1. isolated neutral Zn–I diatomic system, lowest electronic state found, classical scattering, repulsive part of the potential, Zn projectile on a stationary I target, lab-frame energy: scalar-relativistic r2SCAN (remark: not checked against measurements) nuclear stopping cross section at 152 eV 306 eV Å², nuclear stopping cross section at 455 eV 587 eV Å², nuclear stopping cross section at 1515 eV 1100 eV Å², nuclear stopping cross section at 4546 eV 1730 eV Å²
2. isolated neutral C–Fe diatomic system, lowest electronic state found, classical scattering, repulsive part of the potential, Fe projectile on a stationary C target, lab-frame energy: scalar-relativistic r2SCAN (remark: not checked against measurements) nuclear stopping cross section at 565 eV 291 eV Å², nuclear stopping cross section at 1695 eV 520 eV Å², nuclear stopping cross section at 5649 eV 807 eV Å², nuclear stopping cross section at 16948 eV 990 eV Å²
3. an isolated pair of neutral Ca and Ru atoms, lowest electronic state found, classical scattering by the repulsive part of the potential, Ru striking Ca at rest, by laboratory energy: scalar-relativistic r2SCAN (remark: not checked against measurements) nuclear stopping cross section at 352 eV 534 eV Å², nuclear stopping cross section at 1057 eV 1020 eV Å², nuclear stopping cross section at 3522 eV 1890 eV Å², nuclear stopping cross section at 10565 eV 2810 eV Å²
4. isolated neutral Ar–Mn diatomic system, lowest electronic state found, classical scattering, repulsive part of the potential, Ar projectile on a stationary Mn target, lab-frame energy: scalar-relativistic r2SCAN (remark: not checked against measurements) nuclear stopping cross section at 173 eV 270 eV Å², nuclear stopping cross section at 518 eV 466 eV Å², nuclear stopping cross section at 1727 eV 796 eV Å², nuclear stopping cross section at 5181 eV 1120 eV Å²
5. isolated neutral Cl–Y diatomic system, lowest electronic state found, classical scattering, repulsive part of the potential, Y projectile on a stationary Cl target, lab-frame energy: scalar-relativistic r2SCAN (remark: not checked against measurements) nuclear stopping cross section at 351 eV 595 eV Å², nuclear stopping cross section at 1052 eV 1060 eV Å², nuclear stopping cross section at 3508 eV 1690 eV Å², nuclear stopping cross section at 10524 eV 2430 eV Å²
6. an isolated pair of neutral V and Cr atoms, lowest electronic state found, classical scattering by the repulsive part of the potential, V striking Cr at rest, by laboratory energy: scalar-relativistic r2SCAN (remark: not checked against measurements) nuclear stopping cross section at 198 eV 273 eV Å², nuclear stopping cross section at 594 eV 522 eV Å², nuclear stopping cross section at 1980 eV 974 eV Å², nuclear stopping cross section at 5939 eV 1450 eV Å²
7. isolated neutral Mn–As diatomic system, lowest electronic state found, classical scattering, repulsive part of the potential, As projectile on a stationary Mn target, lab-frame energy: scalar-relativistic r2SCAN (remark: not checked against measurements) nuclear stopping cross section at 236 eV 428 eV Å², nuclear stopping cross section at 709 eV 795 eV Å², nuclear stopping cross section at 2364 eV 1370 eV Å², nuclear stopping cross section at 7091 eV 2070 eV Å²
8. an isolated pair of neutral Cu and As atoms, lowest electronic state found, classical scattering by the repulsive part of the potential, Cu striking As at rest, by laboratory energy: scalar-relativistic r2SCAN (remark: not checked against measurements) nuclear stopping cross section at 185 eV 329 eV Å², nuclear stopping cross section at 554 eV 636 eV Å², nuclear stopping cross section at 1848 eV 1170 eV Å², nuclear stopping cross section at 5545 eV 1780 eV Å²
9. isolated neutral Mn–Ga diatomic system, lowest electronic state found, classical scattering, repulsive part of the potential, Mn projectile on a stationary Ga target, lab-frame energy: scalar-relativistic r2SCAN (remark: not checked against measurements) nuclear stopping cross section at 179 eV 316 eV Å², nuclear stopping cross section at 536 eV 575 eV Å², nuclear stopping cross section at 1788 eV 983 eV Å², nuclear stopping cross section at 5364 eV 1530 eV Å²
10. isolated neutral Sn–Ba diatomic system, lowest electronic state found, classical scattering, repulsive part of the potential, Sn projectile on a stationary Ba target, lab-frame energy: scalar-relativistic r2SCAN (remark: not checked against measurements) nuclear stopping cross section at 186 eV 566 eV Å², nuclear stopping cross section at 559 eV 1060 eV Å², nuclear stopping cross section at 1864 eV 1970 eV Å², nuclear stopping cross section at 5593 eV 3150 eV Å²
11. isolated neutral Be–Ta diatomic system, lowest electronic state found, classical scattering, repulsive part of the potential, Be projectile on a stationary Ta target, lab-frame energy: scalar-relativistic r2SCAN (remark: not checked against measurements) nuclear stopping cross section at 105 eV 22.2 eV Å², nuclear stopping cross section at 315 eV 37.5 eV Å², nuclear stopping cross section at 1050 eV 58.4 eV Å², nuclear stopping cross section at 3149 eV 77.2 eV Å²
12. isolated neutral Zn–Xe diatomic system, lowest electronic state found, classical scattering, repulsive part of the potential, Xe projectile on a stationary Zn target, lab-frame energy: scalar-relativistic r2SCAN (remark: not checked against measurements) nuclear stopping cross section at 301 eV 620 eV Å², nuclear stopping cross section at 902 eV 1160 eV Å², nuclear stopping cross section at 3008 eV 2180 eV Å², nuclear stopping cross section at 9024 eV 3430 eV Å²
13. isolated neutral Al–Hf diatomic system, lowest electronic state found, classical scattering, repulsive part of the potential, Al projectile on a stationary Hf target, lab-frame energy: scalar-relativistic r2SCAN (remark: not checked against measurements) nuclear stopping cross section at 115 eV 103 eV Å², nuclear stopping cross section at 345 eV 183 eV Å², nuclear stopping cross section at 1151 eV 310 eV Å², nuclear stopping cross section at 3453 eV 470 eV Å²
14. isolated neutral B–N diatomic system, lowest electronic state found, classical scattering, repulsive part of the potential, B projectile on a stationary N target, lab-frame energy: scalar-relativistic r2SCAN (remark: not checked against measurements) nuclear stopping cross section at 177 eV 97.5 eV Å², nuclear stopping cross section at 532 eV 131 eV Å², nuclear stopping cross section at 1772 eV 152 eV Å², nuclear stopping cross section at 5315 eV 144 eV Å²
15. an isolated pair of neutral Se and Re atoms, lowest electronic state found, classical scattering by the repulsive part of the potential, Re striking Se at rest, by laboratory energy: scalar-relativistic r2SCAN (remark: not checked against measurements) nuclear stopping cross section at 336 eV 669 eV Å², nuclear stopping cross section at 1007 eV 1300 eV Å², nuclear stopping cross section at 3358 eV 2450 eV Å², nuclear stopping cross section at 10074 eV 4110 eV Å²
16. isolated neutral Cl–Os diatomic system, lowest electronic state found, classical scattering, repulsive part of the potential, Os projectile on a stationary Cl target, lab-frame energy: scalar-relativistic r2SCAN (remark: not checked against measurements) nuclear stopping cross section at 637 eV 681 eV Å², nuclear stopping cross section at 1910 eV 1300 eV Å², nuclear stopping cross section at 6366 eV 2350 eV Å², nuclear stopping cross section at 19098 eV 3640 eV Å²
17. an isolated pair of neutral F and Tc atoms, lowest electronic state found, classical scattering by the repulsive part of the potential, Tc striking F at rest, by laboratory energy: scalar-relativistic r2SCAN (remark: not checked against measurements) nuclear stopping cross section at 615 eV 447 eV Å², nuclear stopping cross section at 1846 eV 819 eV Å², nuclear stopping cross section at 6153 eV 1430 eV Å², nuclear stopping cross section at 18460 eV 1980 eV Å²
18. isolated neutral Ne–Xe diatomic system, lowest electronic state found, classical scattering, repulsive part of the potential, Ne projectile on a stationary Xe target, lab-frame energy: scalar-relativistic r2SCAN (remark: this method missed its lab check on noble gases' repulsion below 80 eV) nuclear stopping cross section at 115 eV 96.3 eV Å², nuclear stopping cross section at 346 eV 173 eV Å², nuclear stopping cross section at 1154 eV 283 eV Å², nuclear stopping cross section at 3461 eV 395 eV Å²
19. isolated neutral F–Nb diatomic system, lowest electronic state found, classical scattering, repulsive part of the potential, F projectile on a stationary Nb target, lab-frame energy: scalar-relativistic r2SCAN (remark: not checked against measurements) nuclear stopping cross section at 120 eV 91.2 eV Å², nuclear stopping cross section at 361 eV 168 eV Å², nuclear stopping cross section at 1204 eV 287 eV Å², nuclear stopping cross section at 3613 eV 391 eV Å²
20. isolated neutral Mg–W diatomic system, lowest electronic state found, classical scattering, repulsive part of the potential, W projectile on a stationary Mg target, lab-frame energy: scalar-relativistic r2SCAN (remark: not checked against measurements) nuclear stopping cross section at 856 eV 679 eV Å², nuclear stopping cross section at 2569 eV 1200 eV Å², nuclear stopping cross section at 8564 eV 2030 eV Å², nuclear stopping cross section at 25692 eV 3070 eV Å²
21. an isolated pair of neutral C and Zr atoms, lowest electronic state found, classical scattering by the repulsive part of the potential, Zr striking C at rest, by laboratory energy: scalar-relativistic r2SCAN (remark: not checked against measurements) nuclear stopping cross section at 860 eV 433 eV Å², nuclear stopping cross section at 2579 eV 768 eV Å², nuclear stopping cross section at 8595 eV 1180 eV Å², nuclear stopping cross section at 25785 eV 1530 eV Å²
22. isolated neutral Mo–Hg diatomic system, lowest electronic state found, classical scattering, repulsive part of the potential, Hg projectile on a stationary Mo target, lab-frame energy: scalar-relativistic r2SCAN (remark: not checked against measurements) nuclear stopping cross section at 309 eV 743 eV Å², nuclear stopping cross section at 927 eV 1430 eV Å², nuclear stopping cross section at 3091 eV 2770 eV Å², nuclear stopping cross section at 9272 eV 4650 eV Å²
23. isolated neutral Cu–Ag diatomic system, lowest electronic state found, classical scattering, repulsive part of the potential, Ag projectile on a stationary Cu target, lab-frame energy: scalar-relativistic r2SCAN (remark: not checked against measurements) nuclear stopping cross section at 270 eV 533 eV Å², nuclear stopping cross section at 809 eV 1010 eV Å², nuclear stopping cross section at 2697 eV 1820 eV Å², nuclear stopping cross section at 8092 eV 2970 eV Å²
24. isolated neutral Ru–Hg diatomic system, lowest electronic state found, classical scattering, repulsive part of the potential, Ru projectile on a stationary Hg target, lab-frame energy: scalar-relativistic r2SCAN (remark: not checked against measurements) nuclear stopping cross section at 150 eV 368 eV Å², nuclear stopping cross section at 451 eV 713 eV Å², nuclear stopping cross section at 1504 eV 1390 eV Å², nuclear stopping cross section at 4512 eV 2350 eV Å²
25. isolated neutral F–In diatomic system, lowest electronic state found, classical scattering, repulsive part of the potential, In projectile on a stationary F target, lab-frame energy: scalar-relativistic r2SCAN (remark: not checked against measurements) nuclear stopping cross section at 704 eV 548 eV Å², nuclear stopping cross section at 2113 eV 966 eV Å², nuclear stopping cross section at 7044 eV 1600 eV Å², nuclear stopping cross section at 21131 eV 2230 eV Å²
26. isolated neutral As–Ir diatomic system, lowest electronic state found, classical scattering, repulsive part of the potential, Ir projectile on a stationary As target, lab-frame energy: scalar-relativistic r2SCAN (remark: not checked against measurements) nuclear stopping cross section at 357 eV 670 eV Å², nuclear stopping cross section at 1070 eV 1330 eV Å², nuclear stopping cross section at 3566 eV 2510 eV Å², nuclear stopping cross section at 10697 eV 4210 eV Å²
27. isolated neutral Li–Rh diatomic system, lowest electronic state found, classical scattering, repulsive part of the potential, Li projectile on a stationary Rh target, lab-frame energy: scalar-relativistic r2SCAN (remark: not checked against measurements) nuclear stopping cross section at 107 eV 23.6 eV Å², nuclear stopping cross section at 320 eV 37.9 eV Å², nuclear stopping cross section at 1067 eV 56.2 eV Å², nuclear stopping cross section at 3202 eV 66.5 eV Å²
28. isolated neutral Br–Rh diatomic system, lowest electronic state found, classical scattering, repulsive part of the potential, Br projectile on a stationary Rh target, lab-frame energy: scalar-relativistic r2SCAN (remark: not checked against measurements) nuclear stopping cross section at 178 eV 393 eV Å², nuclear stopping cross section at 533 eV 773 eV Å², nuclear stopping cross section at 1776 eV 1420 eV Å², nuclear stopping cross section at 5329 eV 2230 eV Å²
29. isolated neutral Rh–I diatomic system, lowest electronic state found, classical scattering, repulsive part of the potential, I projectile on a stationary Rh target, lab-frame energy: scalar-relativistic r2SCAN (remark: not checked against measurements) nuclear stopping cross section at 223 eV 591 eV Å², nuclear stopping cross section at 670 eV 1170 eV Å², nuclear stopping cross section at 2233 eV 2180 eV Å², nuclear stopping cross section at 6700 eV 3570 eV Å²
30. isolated neutral Ti–Rh diatomic system, lowest electronic state found, classical scattering, repulsive part of the potential, Rh projectile on a stationary Ti target, lab-frame energy: scalar-relativistic r2SCAN (remark: not checked against measurements) nuclear stopping cross section at 315 eV 495 eV Å², nuclear stopping cross section at 945 eV 967 eV Å², nuclear stopping cross section at 3150 eV 1840 eV Å², nuclear stopping cross section at 9449 eV 2840 eV Å²
31. isolated neutral Br–Tl diatomic system, lowest electronic state found, classical scattering, repulsive part of the potential, Br projectile on a stationary Tl target, lab-frame energy: scalar-relativistic r2SCAN (remark: not checked against measurements) nuclear stopping cross section at 139 eV 293 eV Å², nuclear stopping cross section at 417 eV 568 eV Å², nuclear stopping cross section at 1391 eV 1080 eV Å², nuclear stopping cross section at 4173 eV 1780 eV Å²
32. isolated neutral Ge–Sr diatomic system, lowest electronic state found, classical scattering, repulsive part of the potential, Ge projectile on a stationary Sr target, lab-frame energy: scalar-relativistic r2SCAN (remark: not checked against measurements) nuclear stopping cross section at 183 eV 401 eV Å², nuclear stopping cross section at 549 eV 724 eV Å², nuclear stopping cross section at 1829 eV 1300 eV Å², nuclear stopping cross section at 5487 eV 2060 eV Å²